We ran r2SCAN + SOC on Rb2In2SnO6 (C2/m, monoclinic) and found that its valence-band spin splitting Δv is 0.00 meV, its k-linear spin-splitting coefficient of the valence band is 0.00 eV Å, its magnitude of the conduction-band spin splitting is 0.00 meV and its linear spin-splitting coefficient of the conduction band is 0.00 eV Å.

We ran DFT (r2SCAN) on La8IrAg2 (C2/m, monoclinic) and found that its nearest-neighbour bond length d(La–Ir) is 2.97 Å and its nearest-neighbour bond length d(La–Ag) is 3.03 Å.